Simulation summary

Compound, Symmetry, System, Theory, Remark, Result
FeMn7B8, "Cm, no. 8", -, r2SCAN, -, average DOS within approximately ±0.4 eV of the Fermi level 0.281 states/eV per atom; spin polarisation near the Fermi level -13.99 %; highest spin magnetic moment among all atomic sites 2.241 Bohr magnetons
Nb3VGa2C2, P3m1, "(11-20) surface, 4.6 Å film", PBEsol, -, WF 3.81 eV
Mg3ZnO4, Cm, -, rigid-ion Morse (force field), -, V/N 12.0 A^3/atom
AlInMg, "P4/nmm, no. 129", -, HSE12s, -, average DOS within approximately ±0.2 eV of the Fermi level 0.454 states/eV per atom
Co2Cu3Al2, R3m, "(11-20) surface, 5.2 Å film", EAM (force field), -, surface formation energy 1.64 J/m2
Zr2TiTe6, -, "neutral Zr-on-Te antisite (next to 2 Ti and 1 Zr) in a sheet, 27-atom cell", HSE03, doubtful, WF 4.77 eV
KCsSiH6, "F-43m, no. 216", -, PBEsol, -, elastic tensor component C44 9.04 GPa; Poisson's ratio (Hill) 0.287; longitudinal sound velocity v_l (polycrystalline) 3.475 km/s; aggregate shear-wave velocity V_S 1.898 km/s; Debye characteristic temperature from elastic data 257.2 K
La2Pt2Ga3Ge3, C2, -, LDA, doubtful: it includes the strain energy of another functional's geometry, "E_mix (ref. LaPtGa3 and LaPtGe3, both I4mm) -27.37 meV per atom"
ZnCd3Se2Te2, "Pm, no. 6", "neutral Cd vacancy defect (site 3 of 3), 32-atom cell", r²SCAN+D3(BJ)-ATM, "doubtful: the moment doesn't fit the electron count, so bands are partly filled on this k-mesh", total spin moment per cell 1.107 Bohr magnetons; highest spin magnetic moment among all atomic sites 0.169 Bohr magnetons
AuLuBaTe3, "Cmcm, no. 63", -, PBEsol, doubtful, average electronic part of the relative permittivity 10.78; directionally averaged long-wavelength refractive index 3.283
Zn7S3Te4, "Imm2, no. 44", -, Stillinger-Weber (force field), -, V/N 24.7 A^3/atom
SrAg4In8, C2/m, "neutral In interstitial, 26-atom cell", HSE06, -, average DOS within approximately ±0.4 eV of the Fermi level 0.300 states/eV per atom
GaRh6Mo, "P4/mmm, no. 123", -, OFR2, -, ΔH_f -0.31 eV atom⁻¹
TiMnRuAl, F-43m, -, PET-OMat-S (machine-learned potential), -, ΔH_f -0.54 eV atom⁻¹
Fr5BrClI3, "Cm, no. 8", -, PBEsol, -, calculated bandgap 3.48 eV
IrFr3F6, "Fm-3m, no. 225", -, RS-DDH, -, calculated largest E_g near the Fermi energy 5.912 eV; calculated E_LUMO − E_HOMO 5.912 eV